Simulation summary

| Formula | System | Theory | Remark | avg. bond length (stretching bonds) [Å] |
|---|---|---|---|---|
| α-cristobalite SiO2(101) with a single-silanol density of 4.9 nm⁻² | band of the symmetric N-C stretch of CH3 bonded to N (one mode per cell) at the reacting site after the step O-H* + SiMe2(NMe2)2 → O-SiMe2(NMe2)* + HNMe2, A_cell = 1.6 nm² | PBEsol | the product may have lower forms | 1.468 |